r2SCAN+rVV10 run on hydroxylated (101) face of α-cristobalite SiO2 with 4.9 OH nm⁻² present as single silanols, band of the antisymmetric C-H stretch of CH3 bonded to N (the lower in wavenumber of 2 such; 6 modes per cell) at the reacting site after the step O-Mo(NMe2)3* → O-MoH(NMe2)2* + MeN=CH2 (earlier: Mo(NMe2)4 binds at O-H and loses NMe2 as HNMe2), 1.6 nm² cell (remark: the product may have lower forms) finished: mean length of the stretching bonds = 1.096 Å, Cartesian force constant between the bond's two atoms (along the bond) = 29.0 eV/Å²